Crystal & Case & Method & Remark & Thermochemical threshold E$_{th}$(0 K) [eV] \\
\hline
the gas-phase dissociative electron attachment e⁻ + TaCl5(NCMe) → TaCl5⁻ + MeCN & NCMe: acetonitrile & PBE0-D3(BJ)//ωB97X-D3(BJ) & not checked against measurements & -1.64 \\
gas-phase negative-ion formation process IF + e⁻ → F⁻ + I & - & r²SCAN-D4//ωB97X-D3(BJ) & not checked against measurements & -0.60 \\